Simulation summary

## the reaction CCCHCHC(C)CC* → CHCHCC* + CCCC* on Ru(10-15)
rev-vdW-DF2 results
remark: this method missed its lab check
activation barrier from the adsorbed reactant: 1.29 eV

## Al2Cu [I4/mcm, No. 140], bound S–vacancy pair, with the vacancy on the Al site,, S with 4 Al and 2 Cu neighbors
r²SCAN+rVV10 on rescaled r²SCAN geometries results
remark: not checked against measurements
binding energy of interstitial S to the vacancy (positive if they attract, without zero-point energy): 1.38 eV
binding energy of interstitial S to the vacancy (positive if they attract, with zero-point energy from r2SCAN): 1.39 eV

## gas-phase dissociative attachment (e + Sc(NH2)2 → NH2 + Sc(NH2)⁻)
ωB97M-V//ωB97X-D3(BJ) results
remark: not checked against measurements
thermochemical threshold energy at 0 K: 3.36 eV

## the gas-phase reaction BiH2(vinyl) → BiH2 + vinyl
a collision-limit estimate on r²SCAN-D4//PBE0-D3(BJ) results
remark: not checked against measurements
log10 of an upper bound on the high-pressure rate constant in s⁻¹ (200 °C): -5.2
log10 of an upper bound on the high-pressure rate constant in s⁻¹ (300 °C): -1.1
log10 of an upper bound on the high-pressure rate constant in s⁻¹ (400 °C): 1.7

## baddeleyite (ZrO2), K diffusing interstitially, path: the lowest for long-range travel along one line, charge +1
r2SCAN results
remark: a rival form or path lies close; not checked against measurements
lowest principal value of the saddle's elastic dipole less the ground state's orientation average (positive if it expands the crystal): -1.9 eV
middle principal value of the saddle's elastic dipole less the ground state's orientation average (positive if it expands the crystal): 14.3 eV
highest principal value of the saddle's elastic dipole less the ground state's orientation average (positive if it expands the crystal): 16.2 eV

## NH2 on Mo(110) with one threefold-hollow O per two surface Mo atoms in a (2×1) arrangement, 0.89 intact molecules per nm²
rev-vdW-DF2 results
shortest bond from adsorbate N to surface Mo: 2.17 Å

## Nb3Cl8 [P-3m1, No. 164]
optB88-vdW//rev-vdW-DF2 results
remark: not checked against measurements; open d shells are described poorly without a U
formation energy: -1.57 eV per atom
measured: formation enthalpy -1610 kJ/mol (Nb3Cl8 type)

## TiI adsorbate on the N/Ti-terminated TiN(100) facet
rev-vdW-DF2 results
net Bader charge on the adsorbate: 0.17 e
work function change on adsorption (one adsorbate per 1.07 nm²): 0.56 eV
highest harmonic wavenumber of the adsorbate: 333 cm-1

## aqueous conversion of [Cu(SO4)2(H2O)4]²⁻ (octahedral, doublet, ligand bound by 2 sulfuryl O) to [Cu(SO4)2(H2O)2]²⁻ (square pyramidal, doublet, ligand bound by 3 sulfuryl O), balanced by liquid water; ligand, in any protonation state: sulfate
PBE0-D3(BJ)/SMD//B3LYP-D4 with no outer waters results
remark: not checked against measurements
standard Gibbs energy change at 25 °C: -9.3 kJ/mol

## In-Ga-Zn oxide (amorphous, 2:3:1 metal atomic ratio), Ga atom (bonded to 5 O; 3.90 Å from the defect) at an O vacancy (charge +2; the missing O was bonded to 1 In and 2 Ga; nearest metals In at 2.2 Å, Ga at 2.2 Å, Ga at 2.3 Å, In at 3.4 Å and Zn at 3.4 Å)
r2SCAN results
remark: not checked against measurements; a learned potential made the glass; without the cell's charged background, about 0.2 eV higher per unit of positive charge; with the core hole its sign may differ
initial-state Ga 1s binding-energy shift (relative to its element's mean in the defect-free film): 0.62 eV
initial-state Ga 1s binding-energy shift (relative to the same atom without the defect): 0.25 eV

## fivefold-coordinated site on GaF3(01-12), reaction Ga* + 3 F* + CH4(g) → Ga vacancy + GaF2(CH3)(g) + HF(g) at a top Ga atom (originally bonded to 5 F), 2.01 nm² slab cell
r²SCAN+rVV10 results
remark: this method missed its lab check on which materials etch
overall reaction energy per atom removed: 5.31 eV

## gas-phase dissociative electron attachment e⁻ + IrCp(N2) → Ir(N2) + Cp⁻
r²SCAN-D4//ωB97X-D3(BJ) results
remark: not checked against measurements
thermochemical threshold energy at 0 K: 1.89 eV

## reaction SiCl* + H* → HCl* + Si* on Mo/Si-terminated tetragonal MoSi2(110)
r²SCAN+rVV10//rev-vdW-DF2 results
remark: the same calculation in rev-vdW-DF2 missed its lab check; only an estimate, as no saddle converged
activation barrier from the separately adsorbed reactants: 1.27 eV

## gas-phase reaction IrCl(cod) → Ir(cod) + Cl, cod: 1,5-cyclooctadiene
PBE0-D3(BJ) results
remark: not checked against measurements
bond dissociation enthalpy at 298 K: 451.2 kJ/mol
reaction entropy at 298 K and 1 bar: 134 J/(mol K)

## F in place of one Si atom 0.3 Å below the Ni/Si-terminated NiSi(111) surface, axes b < a < c, F relaxes off the site
rev-vdW-DF2 results
remark: this method missed its lab check on pure metals; metastable, as the impurity lies lower away from the site
substitution energy (F taken from gaseous HF minus ½ H2, Si returned to solid Si): 0.95 eV
segregation energy (from the like site 4.9 Å deep, negative if this site is favored): -1.76 eV

## Al2Pt [Fm-3m, No. 225], Pt vacancy
r²SCAN + defect scattering theory results
remark: not checked against measurements; spin-orbit coupling would change it
residual resistivity in the dilute limit: 7.15 μΩ cm per at.%

## gas-phase ion-pair formation e⁻ + Pt(CO)2(CNMe) → Pt(CO)2⁺ + CNMe⁻ (as loosely held pieces) + e⁻, CNMe: methyl isocyanide
ωB97M-V//ωB97X-D3(BJ) results
remark: not checked against measurements; far from the other functionals
thermochemical threshold energy at 0 K: 10.07 eV

## gas-phase reaction Hf(CH3)2Cp2 + SiF(OSiH3)3 → Hf(CH3)Cp2F + Si(CH3)(OSiH3)3, second reactant: a molecular model of a fluoride; surface modeled: silica
ωB97X-D3(BJ) results
Hf-C distance (reacting bond in the first reactant): 2.25 Å
Hf-C Mayer bond order (reacting bond in the first reactant): 1.07
Hirshfeld charge on the Hf in the first reactant: 0.53 e
Si-F distance (reacting bond in the second reactant): 1.58 Å
Si-F Mayer bond order (reacting bond in the second reactant): 1.22
Hirshfeld charge on the Si at the reaction site in the second reactant: 0.63 e

## reaction Al(N(CH3)2)* + H* → Al* + HN(CH3)2* on Al-terminated Al3Ta(110)
harmonic transition-state theory on rev-vdW-DF2 results
remark: this method missed its lab check on barriers
log10 of the backward rate constant in s⁻¹ (300 °C, per site at unit coverages): 3.2

## AlRh [Pm-3m, No. 221], bound Cl–vacancy pair, with the vacancy on the Rh site,, Cl with 8 Al and 5 Rh neighbors
r²SCAN+rVV10 on rescaled r²SCAN geometries results
remark: not checked against measurements; the small cell strains the interstitial, raising its energy
binding energy of interstitial Cl to the vacancy (positive if they attract, without zero-point energy): 4.49 eV
binding energy of interstitial Cl to the vacancy (positive if they attract, with zero-point energy from r2SCAN): 4.53 eV

## In-Ga-Zn oxide (amorphous, 1:4:1 metal atomic ratio), O atom (bonded to 3 Ga and 1 Zn; 2.67 Å from the defect) at interstitial H (charge +1; as a hydroxyl; nearest metals Ga at 2.3 Å, Zn at 2.5 Å, Ga at 2.5 Å, Ga at 2.5 Å and Zn at 2.8 Å)
LAK on r²SCAN geometries results
remark: such values missed their lab check; a learned potential made the glass
quadrupole coupling C_Q of ¹⁷O: 1.99 MHz

## (101)-oriented TiO2/SnO2 superlattice in the rutile structure, bilayer period of 2 + 1 cation planes, zero-stress P21/c phase, directions indexed as in ideal rutile
LDA results
remark: not checked against measurements; the rutile cell can't hold a distortion that may lower it
lattice constant a: 4.609 Å
lattice constant b: 4.624 Å
lattice constant c: 3.025 Å
volume per formula unit: 32.23 Å³

## the gas-phase dissociative electron attachment e⁻ + Ga(SiH3)3 → Ga(SiH3)2 + SiH3⁻
CCSD(T)//ωB97X-D3(BJ) results
remark: not checked against measurements
thermochemical threshold energy at 0 K: 1.46 eV

## amorphous Ru2Si (a-Ru2Si), amorphized by a melt-quench cycle
PBEsol results
remark: a learned potential made the glass
shortest distance from Si to the nearest Si: 2.38 Å
shortest distance from Si to the nearest Ru: 2.25 Å
shortest distance from Ru to the nearest Ru: 2.39 Å

## In-Ga-Zn oxide (amorphous, 3:1:1 metal atomic ratio), O atom (bonded to 3 In; 2.06 Å from the defect) at an O vacancy holding two H (charge +2; as one H on metal and a hydroxyl; the missing O was bonded to 1 In and 3 Zn; nearest metals In at 2.0 Å, Zn at 2.1 Å, Zn at 2.3 Å, Zn at 2.8 Å and Zn at 3.1 Å)
LAK on r²SCAN geometries results
remark: such values missed their lab check; a learned potential made the glass
quadrupole coupling C_Q of ¹⁷O: 3.81 MHz

## 4H-SiC, Zn at the C position, polytype 4H, site C(h), charge state 0, 2 unpaired e⁻, defect conc. 1E20/cm³
r²SCAN + T-matrix and Boltzmann transport results
remark: this method missed its lab check; leaves out scattering by the defect's spin or reorientation
mean phonon-defect scattering rate from the force-constant change alone (2 THz): 1.7 ns⁻¹
mean phonon-defect scattering rate from the force-constant change alone (3 THz): 12 ns⁻¹
mean phonon-defect scattering rate from the force-constant change alone (4 THz): 70 ns⁻¹
mean phonon-defect scattering rate from the force-constant change alone (6 THz): 330 ns⁻¹
mean phonon-defect scattering rate from the force-constant change alone (8 THz): 220 ns⁻¹
mean phonon-defect scattering rate from the force-constant change alone (12 THz): 140 ns⁻¹

## clean Si(100)-p(2×2) with buckled dimers, O atom (in C5O5W; bonded to C; O-C 1.15 Å; one of 3 alike) of reacted W(CO)6 (split into C5O5W (on Si) and CO (on Si)), coverage 0.85 × 10¹⁴ cm⁻²
PBEsol ΔSCF on r²SCAN+rVV10 geometries results
remark: its lab check passed, but had no case like this; other products may be lower
core-level O 1s binding energy (from the vacuum level of the adsorbate-free surface, calibrated to one measured line): 538.15 eV

## an extra K atom in amorphous Nb2O5, charge +1, mean over cells
PBEsol on r²SCAN geometries results
remark: not checked against measurements; a learned potential made the glass
barrier to migrate 10 Å from its lowest site: 2.20 eV

## gaseous GeH2Ph, name: dihydrido(phenyl)germanium
binary-encounter-Bethe (BEB) theory on Hartree-Fock orbitals with an ωB97M-V threshold results
remark: not checked against measurements
total electron-impact ionization cross section at 8 eV: 0.0860 Å²
total electron-impact ionization cross section at 10 eV: 0.498 Å²
total electron-impact ionization cross section at 12 eV: 1.41 Å²
total electron-impact ionization cross section at 15 eV: 3.29 Å²
total electron-impact ionization cross section at 20 eV: 6.79 Å²
total electron-impact ionization cross section at 30 eV: 11.9 Å²

## AlMo3 [Pm-3n, No. 223], free-standing wire, 0.79 nm across and running along [100],, modeled as a periodic Al4Mo12 cell of 16 atoms
RPBE on rescaled r²SCAN geometries results
density of states at the Fermi level: 1.11 states/(eV atom)

## Nb2O5 (amorphous), reaction Nb-O + H2O → Nb-OH + H-O of one molecule with one Nb-O bond, at the TS for cleavage of one typical Nb–O bond (length 1.91 Å, Nb–O–Nb angle 151°, Nb center bound to 5 O, departing O to 2 Nb)
r²SCAN+rVV10 results
remark: a learned potential made the glass; other bonds change too; the attacked bond doesn't fully break
Bader charge of the attacked Nb: 2.70 e
Bader charge of the leaving O: -1.22 e
Bader charge of the molecule's O: -1.28 e
Bader charge of the transferred H: 0.61 e

## Ge in place of one Zr atom 4.6 Å below the Si-terminated ZrSi2(021) surface, axes c < a < b
rev-vdW-DF2 results
remark: this method missed its lab check on pure metals; metastable, as a structure with a displaced host atom lies lower
substitution energy (Ge taken from solid Ge, Zr returned to solid Zr): 4.50 eV